First-principles data

Q: What does r2SCAN give for MgLuAu2Zn2 (P-3m1)?
A: The atomic volume is 18.3 Å3/atom.

Q: What does r2SCAN give for Rh3Ir (P6_3/mmc, No. 194)?
A: The E_form is 0.04 eV atom⁻¹.

Q: What does PBEsol give for cubic perovskite SrGeO3?
A: The near-Fermi-level density of states (DOS, window half-width ≈ 0.4 eV) is 0.175 states/eV per atom.

Task: estimate the r²SCAN+D4 result for a two-dimensional structure of Mg2Ga2S5 (two layers, parallel, S over Ga).
Answer: E_vac − E_VBM 5.74 eV